DFT (PBEsol) gives the (001) face of rocksalt thorium nitride (10.2 Å slab) a work function of 2.2 eV. Measurements on ThN (Fm-3m) find a work function of 3.1 eV.

DFT (PBEsol) predicts that a neutral In-on-Al antisite defect (site 3 of 3) in triclinic Al3Ga2InAs2P4 in P1 (36-atom cell, μi = μi(pure element)) has an E_form of 0.7 eV.

r2SCAN meta-GGA gives the (001) surface of Cu2MnSn in Cmcm (4.3 Å film) a DOS within ~0.2 eV of EF of 0.422 states/eV per atom and a largest local magnetic moment (spin contribution) of 4.116 Bohr magnetons.

DFT (PBE) gives the (110) face of cubic PtLi2Sb in F-43m (4.5 Å slab) a surface energy per unit area of 0.6 J/m².

rev-vdW-DF2 predicts that rhombohedral GeBi2Te4 in R-3m has a ΔEf of -0.2 eV/atom. As measured, it has a formation enthalpy of -114 kJ/mol, or -0.169 eV/atom.

SevenNet-l3i5 (machine-learned potential) predicts that the (010) surface of Ga2AlAs3 in Imm2 (12.1 Å film) has a surface energy per unit area of 0.5 J/m².

HSE06@PBE predicts that the (11-20) surface of MgHgS2 in R3m (8.3 Å film) has an IP of 6.8 eV.

DFT (PBE) predicts that the (111) face of α′-InAg3 (7.2 Å slab) (remark: doubtful: it includes the strain energy of another functional's geometry) has a surface energy per unit area of 0.5 J/m².